Calculated properties

1. CoSm2Ge2 (C2/m): DFT (r2SCAN) modulus of rigidity 53.7 GPa, modulus of elasticity in tension 132 GPa, Poisson coefficient 0.23, density 8.00 g cm⁻³, hydrostatic bulk modulus 81.6 GPa, universal anisotropy factor AU 0.30
2. TmFe2B2 (I4/mmm): DFT (r2SCAN) modulus of rigidity 101 GPa, modulus of elasticity in tension 257 GPa, Poisson coefficient 0.27, density 8.97 g cm⁻³, hydrostatic bulk modulus 182 GPa, universal anisotropy factor AU 3.1
3. Ba2MnTaO6 (I4/mmm): r2SCAN+U modulus of rigidity 88.8 GPa, modulus of elasticity in tension 222 GPa, Poisson coefficient 0.25, density 7.48 g cm⁻³, hydrostatic bulk modulus 139 GPa, universal anisotropy factor AU 0.44
4. Rb2LiGaAs2 (Ibam): r2SCAN+rVV10 modulus of rigidity 15.5 GPa, modulus of elasticity in tension 38.7 GPa, Poisson coefficient 0.25, density 4.15 g cm⁻³, hydrostatic bulk modulus 25.7 GPa, universal anisotropy factor AU 0.97
5. Mn4MoW (F-43m): DFT (r2SCAN) modulus of rigidity 95.7 GPa, modulus of elasticity in tension 231 GPa, Poisson coefficient 0.21, density 10.2 g cm⁻³, hydrostatic bulk modulus 131 GPa, universal anisotropy factor AU 0.00
6. Hf4CN2 (C2/m): DFT (r2SCAN) modulus of rigidity 136 GPa, modulus of elasticity in tension 339 GPa, Poisson coefficient 0.24, density 13.2 g cm⁻³, hydrostatic bulk modulus 220 GPa, universal anisotropy factor AU 0.09
7. Al3Fe4Nb (P4/mmm): DFT (r2SCAN) modulus of rigidity 68.2 GPa, modulus of elasticity in tension 175 GPa, Poisson coefficient 0.28, density 6.36 g cm⁻³, hydrostatic bulk modulus 133 GPa, universal anisotropy factor AU 3.1
8. In2Mg2Ca2Ba (R-3m): DFT (r2SCAN) modulus of rigidity 22.0 GPa, modulus of elasticity in tension 52.4 GPa, Poisson coefficient 0.19, density 3.55 g cm⁻³, hydrostatic bulk modulus 27.4 GPa, universal anisotropy factor AU 0.26
9. Al3GaAu4Y2 (P-4m2): DFT (r2SCAN) modulus of rigidity 37.4 GPa, modulus of elasticity in tension 101 GPa, Poisson coefficient 0.35, density 9.52 g cm⁻³, hydrostatic bulk modulus 112 GPa, universal anisotropy factor AU 0.19
10. Al2Te2BrCl (Cm): r2SCAN+rVV10 modulus of rigidity 8.0 GPa, modulus of elasticity in tension 20.1 GPa, Poisson coefficient 0.26, density 3.68 g cm⁻³, hydrostatic bulk modulus 12.5 GPa, universal anisotropy factor AU 2.4
11. KLi(NH2)2 (Pnma): r2SCAN+rVV10 modulus of rigidity 14.8 GPa, modulus of elasticity in tension 37.6 GPa, Poisson coefficient 0.27, density 1.72 g cm⁻³, hydrostatic bulk modulus 26.8 GPa, universal anisotropy factor AU 0.59
12. YKRb2F6 (P21/c): DFT (r2SCAN) modulus of rigidity 13.1 GPa, modulus of elasticity in tension 34.9 GPa, Poisson coefficient 0.33, density 3.47 g cm⁻³, hydrostatic bulk modulus 34.4 GPa, universal anisotropy factor AU 0.43
13. Ti4AgIn (Cmmm): DFT (r2SCAN) modulus of rigidity 38.2 GPa, modulus of elasticity in tension 103 GPa, Poisson coefficient 0.34, density 6.45 g cm⁻³, hydrostatic bulk modulus 109 GPa, universal anisotropy factor AU 12
14. W6Mo (R-3): DFT (r2SCAN) modulus of rigidity 157 GPa, modulus of elasticity in tension 403 GPa, Poisson coefficient 0.29, density 17.9 g cm⁻³, hydrostatic bulk modulus 313 GPa, universal anisotropy factor AU 0.04
15. Al5Mn2 (P63/mmc): DFT (r2SCAN) modulus of rigidity 74.3 GPa, modulus of elasticity in tension 180 GPa, Poisson coefficient 0.21, density 3.97 g cm⁻³, hydrostatic bulk modulus 103 GPa, universal anisotropy factor AU 0.07
16. AuAgMg2Ba (I4mm): DFT (r2SCAN) modulus of rigidity 16.7 GPa, modulus of elasticity in tension 44.5 GPa, Poisson coefficient 0.33, density 6.30 g cm⁻³, hydrostatic bulk modulus 43.6 GPa, universal anisotropy factor AU 0.25